RPA@r²SCAN predicts that Ge1 O3 Zr1 (space group R3m) has a formation energy of -2.6 eV per atom.